Simulation summary

formula	space group	system	observed	functional	remark	result
SiO2	Cc	(010) surface, 13.2 Å film	SiO2 (amorphous): mean surface energy = 0.26 J/m² (296 K, total surface energy (enthalpy), heat of solution)	PBE+D3(BJ)	doubtful: it includes the strain energy of another functional's geometry	specific surface energy 1.9 J m⁻²
Co	-	(111)-oriented film, about 8 Å thick, with Pd for the outermost Co	-	PBE	-	mean nearest-neighbour distance 2.458 Å; thickness excluding van der Waals radii 6.469 Å; first-neighbor distance from a substitutional site to the film's host atoms 2.682 Å
VMnO₄(100) slab	#31	4.3 Å film	-	MACE-MPA-0 (machine-learned potential)	-	specific surface energy 0.8 J m⁻²
Re₄Y₂SiGeC₂	#38	-	-	PBE	-	mean density of states in a window of roughly ±0.4 eV centred on EF 0.534 states/eV per atom